DFT-LDA predicts that Cd$_4$HgSe$_5$(100) in I$\bar{4}$m2 (film thickness 4.3 Å) has an ionization energy of 5.8 eV.